Calculations on a (11-20) slab of Ru3Co2Ni (space group #156) (3.9 Å thick film) with PBEsol yield a magnetic moment of 0.74 Bohr magnetons per atom.
Calculations on a sheet of copper trifluoride (CuF3) (space group #12) (2-layer slab) with LDA yield a magnetic moment of 0.50 Bohr magnetons per atom.
Calculations on TaMnNiRh5 (space group #47) with LDA yield a magnetic moment of 0.39 Bohr magnetons per atom.
Calculations on a (101) slab of CoCuSn4 (space group #123) (3.6 Å thick film) with HSE06 yield a magnetic moment of 0.34 Bohr magnetons per atom.
Calculations on a sheet of Mg2VI6 (space group #12) (1L) with rVV10 yield a magnetic moment of 0.33 Bohr magnetons per atom.
With vdW-DF, we obtain for a sheet of Li2IrCl6 (space group R-3) (2 layers) (remark: doubtful: the smearing may have much effect on the result) a magnetic moment of 0.08 Bohr magnetons per atom.
Calculations on a (001) film of HfAg (thickness ≈ 13 Å, Ti substituted for the outermost Hf) with PBEsol yield a magnetic moment of 0.33 Bohr magnetons per atom.
Calculations on a (111) slab of RhNi3 (space group #221) (6.2 Å thick film) with HSE06 (remark: doubtful) yield a magnetic moment of 1.03 Bohr magnetons per atom.
With PBEsol, we obtain for a (010) slab of LaCu2F6 (space group #12) (8.1 Å thick film) a magnetic moment of 0.11 Bohr magnetons per atom.
With vdW-DF-C09, we obtain for PdNi5 (space group #187) a magnetic moment of 0.58 Bohr magnetons per atom.
Calculations on a (100) slab of MnFeHfSi2 (space group #119) (3.7 Å thick film) with HSE06 yield a magnetic moment of 1.05 Bohr magnetons per atom.
With PBEsol, we obtain for a (100) slab of Ni5Ge (space group #65) (7.1 Å thick film) a magnetic moment of 0.17 Bohr magnetons per atom.
Calculations on a (001) slab of SrAgVTe3 (space group #11) (9.4 Å thick film) with HSE06 yield a magnetic moment of 0.33 Bohr magnetons per atom.
With rev-vdW-DF2, we obtain for SrIrRhO6 (space group P312) a magnetic moment of 0.20 Bohr magnetons per atom.
With HSE03, we obtain for the (010) surface of ZrVS4 (space group Pc) (6.0 Å film) a magnetic moment of 0.17 Bohr magnetons per atom.
Calculations on CoNi2Zn (space group #166) with r2SCAN yield a magnetic moment of 0.74 Bohr magnetons per atom.
Calculations on a (100) slab of Rb2AgVSe4 (space group #70) (7.4 Å thick film) with PBEsol yield a magnetic moment of 0.10 Bohr magnetons per atom.
With HSE06, we obtain for the (001) surface of MnAu2Sn6 (space group Immm) (21.4 Å film) a magnetic moment of 0.37 Bohr magnetons per atom.
With r2SCAN+rVV10, we obtain for a (001) slab of Fe2Pt2Ni5 (space group #12) (12.5 Å thick film) a magnetic moment of 1.19 Bohr magnetons per atom.
Calculations on the (100) surface of PuTe2 (space group P4/nmm) (10.9 Å film) with HSE06 yield a magnetic moment of 1.61 Bohr magnetons per atom.
Calculations on a (001) slab of Gd2CoAl4Ge2 (space group #139) (9.7 Å thick film) with PBEsol yield a magnetic moment of 1.56 Bohr magnetons per atom.
With PBEsol+SOC, we obtain for a (100) slab of U2Ir2Sn (space group #127) (3.8 Å thick film) a magnetic moment of 0.58 Bohr magnetons per atom.
Calculations on RhCo4 (space group I4/mmm) with r2SCAN yield a magnetic moment of 1.69 Bohr magnetons per atom.
Calculations on BaHo2PdO5 (space group #127) with HISS yield a magnetic moment of 0.89 Bohr magnetons per atom.
Calculations on manganese disulphide (MnS2) (space group #164) with rVV10+SOC yield a magnetic moment of 0.97 Bohr magnetons per atom.
With PBEsol, we obtain for a (11-20) slab of Fe3CoNi (space group #160) (4.9 Å thick film) (remark: not the ground state) a magnetic moment of 2.11 Bohr magnetons per atom.
Calculations on the (100) surface of ThCrS3 (space group Pnma) (14.2 Å film) with HSE06 (remark: not the ground state) yield a magnetic moment of 0.80 Bohr magnetons per atom.
Calculations on VSe5 (space group #63) with r2SCAN+SOC yield a magnetic moment of 0.17 Bohr magnetons per atom.
With HSE06, we obtain for a (101) slab of BaMn2Bi2 (space group #139) (4.3 Å thick film) (remark: not the ground state) a magnetic moment of 1.97 Bohr magnetons per atom.
With WC, we obtain for Ba2NiF6 (space group #164) a magnetic moment of 0.22 Bohr magnetons per atom.
With r2SCAN+rVV10, we obtain for a (100) slab of Mn4RhCo3 (space group #139) (6.1 Å thick film) a magnetic moment of 2.64 Bohr magnetons per atom.
With PBEsol+SOC, we obtain for NpRh3 (space group R-3m) a magnetic moment of 0.27 Bohr magnetons per atom.